According to transition-state theory on optB88-vdW//r2SCAN+rVV10 (no better than guessing on published processes), the initial uptake of tricarbonyl(trimethylenemethane)ruthenium after the inhibitor (dimethylamino)trimethylsilane (100 Pa; a full layer wherever it stays) on bare TiN(100) versus amorphous SiO2 with 4.1 OH per nm² (precursor at 10 Pa) (remark: r2SCAN+rVV10 missed its lab check on sticking probabilities; first steps on ideal surfaces, not a film's selectivity; one patch of a glass that a learned potential made; the limits are for a further step that takes 1 s or no time; the reference surface relaxed to a lower form; the slab has a lower form; this approach missed its lab check on selectivity; uptake on SiO2 is rough) has a lower limit of the base-10 logarithm of the rate of uptake on TiN(100) relative to that on SiO₂ at 150 °C of 30.1, a lower limit of the base-10 logarithm of the rate of uptake on TiN(100) relative to that on SiO₂ at 250 °C of 22.1, a log10(r_TiN(100)/r_SiO₂) upper bound (150 °C) of 36.4 and a log10(r_TiN(100)/r_SiO₂) upper bound (250 °C) of 30.9.